Simulation summary

| compound | symmetry | system | method | remark | result |
|---|---|---|---|---|---|
| Sn3SbAs2 | I4/mmm, no. 139 | - | r²SCAN+rVV10 | - | magnetic moment 0.00 μB/atom |
| KTlTi2V2O10 | Pna21 | - | r²SCAN+U | - | shear modulus 35 GPa; Young's modulus 88 GPa |
| Ta2Tc5Ge2 | P3m1, no. 156 | - | r²SCAN with the coupling to phonons | - | Sommerfeld coefficient γ in r2SCAN 5.92 mJ/(mol K²) |
| Au3Be4 | R-3, no. 148 | - | revTPSS | - | volume 12.1 Å³/atom |
| Co3Ga4 | Im-3m | - | r²SCAN, from the optical spectrum | - | plasma energy of the free electrons 3.82 eV |
| AlGeSe | R-3m, no. 166 | temperature: 300 | r²SCAN+D4 | - | lattice thermal conductivity in its best direction at 300 K by the Boltzmann equation in r2SCAN 31.03 W/(m K); mean lattice thermal conductivity with one isotope of each element at 300 K by the Boltzmann equation in r2SCAN 23.79 W/(m K); share of the heat-carrying phonons' scattering that is by four-phonon collisions at 300 K by the Boltzmann equation in r2SCAN 8.0 %; free path beyond which half of the heat is carried at 300 K by the Boltzmann equation in r2SCAN 109.1 nm; lattice thermal conductivity along a at 300 K by the Boltzmann equation in r2SCAN 31.03 W/(m K); lattice thermal conductivity along b at 300 K by the Boltzmann equation in r2SCAN 31.03 W/(m K) |
| LaYO2(O2) | Cm, no. 8 | - | r2SCAN meta-GGA | - | magnetic moment 0.00 μB/atom |
| CuPtO2 | Pmna, no. 53 | - | r²SCAN+U | - | density 10.21 g/cm³; energy above competing phases -43 meV/atom |
| CoO2 | Pnnm | - | r²SCAN, quasi-harmonic to first order | - | mean linear thermal expansion at 300 K by r2SCAN 6.9 10⁻⁶/K; mean linear thermal expansion from 300 to 1000 K by r2SCAN 9.2 10⁻⁶/K; mean Grüneisen parameter at 300 K by r2SCAN 1.43; thermal pressure coefficient at 300 K by r2SCAN 4.67 MPa/K |
| Ba8In8O19(13-1) slab | Cm, no. 8 | - | r2SCAN meta-GGA | may be polar | surface energy 0.99 J/m2 |
| Mg4As2Te | Fd-3m, no. 227 | - | HSEsol | - | static dielectric constant 10.9 |
| Mg2TiN2 | P-3m1, no. 164 | - | r²SCAN+rVV10 | - | formation energy -1.23 eV/atom |
| Nb6C5N | C2/m, no. 12 | - | r²SCAN with the coupling to phonons | - | Sommerfeld coefficient γ in r2SCAN 20.75 mJ/(mol K²) |
| Ba5Pd4Cu4(001) slab | Pmma, no. 51 | - | r²SCAN+rVV10 | - | surface energy 0.43 J/m2 |
| InAl3P4 | I-42m | - | HSE06 hybrid DFT | - | calculated band gap 2.37 eV |
| PbC2N2H7I2Br | P1, no. 1 | - | HSE06 hybrid DFT | - | calculated band gap 2.44 eV |